Simulation summary

monoclinic La2O2(SeO4) (C2/c) / r²SCAN / hole mass (along b): 2.0 m_e / hole mass (along c): 3.1 m_e / hole mass (normal to the bc plane): 41 m_e
monoclinic Rb2TcI4Cl2 (C2/m) / r²SCAN+rVV10 / hole mass (along b): 0.53 m_e / hole mass (along c): 0.67 m_e / hole mass (normal to the bc plane): 9.4 m_e
orthorhombic K8P2Po (Immm) / r²SCAN+rVV10 / hole mass (along a): 2.2 m_e / hole mass (along c): 17 m_e / hole mass (along b): 18 m_e
tetragonal CdAu2F8 (P4/mcc) / r²SCAN / hole mass (in the ab plane): 3.3 m_e / hole mass (along c): 3.3 m_e
tetragonal CsK2Cd2Cl7 (I4/mmm) / r²SCAN+rVV10 / hole mass (in the ab plane): 1.6 m_e / hole mass (along c): 11 m_e
monoclinic Na2B2S7 (C2/c) / r²SCAN / hole mass (at 11° from c): 1.5 m_e / hole mass (along b): 2.1 m_e / hole mass (at 11° from the normal to the bc plane): 4.2 m_e
monoclinic CsAuSeS2 (C2/c) / r²SCAN+rVV10 / hole mass (at 19° from the normal to the bc plane): 1.1 m_e / hole mass (along b): 2.3 m_e / hole mass (at 19° from c): 2.8 m_e
Cs3KAu2Sb2 (Pm) / r²SCAN+rVV10 / hole mass (at 10° from a): 1.2 m_e / hole mass (along b): 2.0 m_e / hole mass (at 10° from the normal to the ab plane): 4.2 m_e
orthorhombic Cs2AuVS4 (Fddd) / r²SCAN+rVV10 / hole mass (along a): 0.90 m_e / hole mass (along c): 1.9 m_e / hole mass (along b): 5.1 m_e
triclinic KAgHF6 (P1) / r²SCAN / hole mass (at 2° from c): 22 m_e
tetragonal PaP2S6 (P42/m) / r²SCAN+rVV10 / hole mass (in the ab plane): 6.0 m_e / hole mass (along c): 6.4 m_e
trigonal BaCaOsO6 (P312) / r²SCAN / hole mass (in the ab plane): 4.2 m_e / hole mass (along c): 4.6 m_e
triclinic Ba2CmMoO6 (P-1) / r²SCAN+U / hole mass (at 2° from [101]): 1.4 m_e / hole mass (along [011]): 1.6 m_e
monoclinic AuAlS2 (C2/c) / r²SCAN / hole mass (at 8° from c): 0.27 m_e / hole mass (along b): 0.95 m_e / hole mass (at 8° from the normal to the bc plane): 1.2 m_e
Na5Ho4Si4O16F (I-4) / r²SCAN / hole mass (in the ab plane): 20 m_e / hole mass (along c): 4.5 m_e
monoclinic NaAl(SeO4)2 (C2/m) / r²SCAN / hole mass (along b): 1.4 m_e / hole mass (at 18° from [10−1]): 1.7 m_e / hole mass (at 10° from [101]): 22 m_e